r2SCAN meta-GGA gives a neutral Cu vacancy defect (Vac_Cu) in Cu2B2SeS3 (No. 5) a change of the net moment by a vacancy of 0.00 μB. r2SCAN meta-GGA predicts that K2Te5 (No. 12) has a formation energy of -0.63 eV per atom.